r²SCAN+rVV10 gives the reaction HfCp(NMe2)3 → C11H22HfN3* + H* (by C-H scission; HfCp(NMe2)3 = (cyclopentadienyl)tris(dimethylamido)hafnium) at a full inhibitor layer of N,N-dimethylaniline (bound by PhNMe2 → C8H10N* + ½ H2; 1.9 per nm²), less one molecule per cell, on clean Ru(0001) (in-plane cell area 1.57 nm²) a C–H distance between the reacting atoms in the transition state of 1.47 Å, a H–Ru distance between the reacting atoms in the transition state of 1.69 Å and a C–Ru distance between the reacting atoms in the transition state of 2.08 Å.